Simulation summary

Task: estimate the r²SCAN+rVV10 result for HfO2:Mg,W (3.12 and 3.12 cat%, respectively) in the monoclinic P21/c phase (zero stress, one Hf30MgWO64 special quasirandom structure (SQS)).
Answer: effective coordination number of Mg 6.0, mean bond length of Mg 2.133 Å, effective coordination number of Hf 6.7, mean bond length of Hf 2.123 Å, effective coordination number of W 6.3 and mean bond length of W 1.972 Å